First-principles data

Formula, Space group, System, Method, Remark, Result
TaMn2In, P4/mmm, no spin, WC, -, density of states within about 0.4 eV of the Fermi level 1.547 states/eV per atom
TiNb₄, "C2/m, No. 12", "under uniaxial strain of +1.6% in the [100] direction, other dimensions fixed", vdW-DF-cx, -, calculated band gap 0.00 eV
KRb₃Li₄Te₄, "P1̄, No. 2", -, HISS, -, calculated band gap 3.44 eV
Ca3In2As4, C2/m, -, HISS+SOC, -, calculated smallest direct gap 1.303 eV
MoIr₃Co₂, "C2/m, No. 12", -, HSE06, -, calculated band gap 0.00 eV
LiBa2O6Br, Fm-3m, -, MACE-MPA-0 (machine-learned potential), -, volume 13.6 Å³/atom
W3Co2Al3, P-62m, -1.2% biaxial strain in the (11-20) plane, HISS, -, calculated band gap 0.00 eV
SrNiAgSi, "R3m, No. 160", -, r2SCAN-L, doubtful: it includes the strain energy of another functional's geometry, formation energy -0.25 eV/atom
C6H8B2Te4, P-1, at 2 GPa, HSE06+D3, -, calculated smallest direct gap 1.921 eV
ordered Mg₁.₅Zn₀.₅Au, "Cmmm, No. 65", -3% [010] uniaxial strain, r2SCAN, "doubtful: the k-mesh, or the interpolation on it, may be too coarse", density of states within about 0.2 eV of the Fermi level 0.252 states/eV per atom
IrCr₂SbO₈, "Cmmm, No. 65", at the lattice parameters of IrCr₂BiO₈, r2SCAN, doubtful, mean distance to the nearest neighbour 1.985 Å; mean distance from the Sb site to its 6 nearest neighbours 2.018 Å
Ga₇As₄Sb₃, "R3, No. 146", -, HSE06, -, calculated smallest direct gap 0.986 eV; hole mass (harmonic mean over directions) 0.110 m_e